Calculated properties

Q: What does WC give for ordered W<sub>0.5</sub>Mo<sub>0.5</sub> (space group R-3m) (at 3 GPa)?
A: The theoretical VBM–CBM gap is 0.00 eV.

Q: What does PET-MAD-S 1.6 (machine-learned potential) give for LiLaSb2 (space group P4/nmm) (-0.75% biaxial strain in the (001) plane)?
A: The energy relative to the unstrained structure is 0.994 meV atom⁻¹ and the average in-plane stress (tensile positive) is -0.800 GPa.

Q: What does rigid-ion Morse (force field) give for Mg<sub>2</sub>SnSiO<sub>6</sub> (space group R3)?
A: The c<sub>44</sub> is 51.60 GPa, the VRH Poisson's ratio is 0.302, the isotropic aggregate V<sub>P</sub> is 7.477 km s⁻¹, the S-wave velocity of the polycrystalline material is 3.980 km s⁻¹ and the Debye temperature from elastic wave velocities is 608.2 K.

Q: What does PBE give for CrB-type NiB?
A: The DOS near E<sub>F</sub> (about ±0.2 eV) is 0.285 states/eV per atom and the average Fermi velocity is 4.778 10⁵ m/s.

Task: estimate the PBEsol+U result for BaZnOS (space group Cmcm) (-3% uniaxial strain along [100], other dimensions held).
Answer: energy relative to the unstrained structure 7.965 meV atom⁻¹ and uniaxial stress (tension positive) -4.641 GPa

Q: What does optB88-vdW give for ordered Sc<sub>0.5</sub>Ga<sub>0.5</sub>N (space group P4/mmm) (+1.6% uniaxial strain along [110])?
A: The energy relative to the unstrained structure is 2.166 meV atom⁻¹ and the uniaxial stress (tension positive) is 4.141 GPa.

Task: estimate the PBE result for Y<sub>2</sub>FeIn (space group P6<sub>3</sub>cm).
Answer: heat of formation -0.13 eV atom⁻¹

Task: estimate the PBEsol result for Hf<sub>2</sub>ZrSnO<sub>8</sub> (space group Pmm2).
Answer: heat of formation -3.04 eV atom⁻¹